{"compound": "amorphous InGaZnO_x (In/Ga/Zn molar ratio 2/1/3)", "system": "metal atom (of those within 4 Å) whose 1s level changes most at an O vacancy (charge +2)", "method": "r2SCAN ΔSCF", "remark": "not checked against measurements; a learned potential made the glass; some sites include a lasting rearrangement of the glass", "dispersion (1 s.d.) of indium 3d core-level shifts among the 13 such sites occupied by indium [eV]": 0.34, "dispersion (1 s.d.) of zinc 2p core-level shifts among the 17 such sites occupied by zinc [eV]": 0.43}
{"compound": "low-density amorphous structure of InGaZnO4 at 5.24 grams per cubic centimetre", "system": "metal atom (of those within 4 Å) whose 1s level changes most at an O vacancy (charge +2)", "method": "HSE06 ΔSCF on r2SCAN geometries", "remark": "not checked against measurements; a learned potential made the glass; some sites aren't minima in HSE06; some sites include a lasting rearrangement of the glass", "dispersion (1 s.d.) of indium 3d core-level shifts among the 6 such sites occupied by indium [eV]": 0.38}
{"compound": "amorphous oxide of In and Zn in the atomic ratio 5:1", "system": "metal with a share of the trapped electrons at an O vacancy holding one H (charge -1; with two electrons trapped on metals)", "method": "r2SCAN ΔSCF", "remark": "not checked against measurements; a learned potential made the glass; most sites may ionize in a larger cell; some sites aren't minima in HSE06; most sites are probably less stable than at charge +1", "dispersion (1 s.d.) of indium 3d core-level shifts among the 21 such sites occupied by indium [eV]": 0.22}
{"compound": "amorphous In-Ga-Zn oxide (In:Ga:Zn = 2:3:1)", "system": "nearest metal to an H on metal at an O vacancy holding one H (charge -1; with two electrons trapped on metals)", "method": "r2SCAN ΔSCF", "remark": "not checked against measurements; a learned potential made the glass; most sites are probably less stable than at charge +1", "dispersion (1 s.d.) of indium 3d core-level shifts among the 5 such sites occupied by indium [eV]": 0.29}